We ran HSE12s on HfZrBiSb in #164 and found that its theoretical bandgap is 0.00 eV.
When CrMn₂Ni₅ in #139 is calculated with LDA (remark: doubtful), the theoretical bandgap is 0.00 eV.
When InBN₂(110) surface in #122 (film thickness 6.3 Å) is calculated with HSE06, the theoretical bandgap is 1.67 eV.
We ran PBEsol+D3(BJ) on CaBiSe₂Br in #12 and found that its theoretical bandgap is 1.47 eV.